* NiCo6Ti5 in Immm, No. 71: GGA-PBEsol average volume per atom 12.1 Å3/atom
* NiScO3 in Pnma, No. 62, AFM, alternating (110) planes: GGA-PBEsol average volume per atom 9.3 Å3/atom
* CuZnScO3 in P3m1: rev-vdW-DF2 heat of formation -1.98 eV atom⁻¹
* Ir2Ta in P6_422, No. 181: WC DOS near E_F (about ±0.2 eV) 0.941 states/eV per atom
* CuLaCaSSe2 in Cmcm, No. 63: GGA-PBEsol heat of formation -1.59 eV atom⁻¹
* Ir2FeHf in P4/mmm, No. 123: GGA-PBEsol heat of formation -0.54 eV atom⁻¹
* LiPbSeF in P4/nmm, No. 129: GGA-PBEsol heat of formation -1.46 eV atom⁻¹
* Mo4Ta in C2/m, No. 12: r²SCAN computed band gap 0.00 eV
* In2SnSe4 in R-3m, No. 166: OFR2 DOS near E_F (about ±0.2 eV) 0.092 states/eV per atom
* Sn4Pd in Ccce, No. 68: r²SCAN maximum first-shell bond length around tin 2.816 Å
* HfTiO4 in Cmmm, on the lattice of HfGeO4: BEEF-vdW computed min. direct gap 2.242 eV
* Ta2Pd4Au3 in C2/m: r²SCAN heat of formation -0.34 eV atom⁻¹
* SnHgAgCuTe4 in I-4, No. 82, +1.5% (001) biaxial strain: SevenNet-0 (machine-learned potential) average volume per atom 33.4 Å3/atom
* FeScBa2O6 in P4/mmm, No. 123, parallel spins: GGA-PBEsol average volume per atom 12.7 Å3/atom
* Sn2TaS6 in R-3, No. 148: HSE06+D3(BJ) DOS near E_F (about ±0.2 eV) 0.179 states/eV per atom
* Hg2Cd2STe3 in P3m1, No. 156, (0001) in-plane biaxial strain of +1%, no out-of-plane cell relaxation: r2SCAN+D4+SOC strain energy per atom 1.971 meV per atom, ⟨σ_∥⟩ (tension positive) 0.954 GPa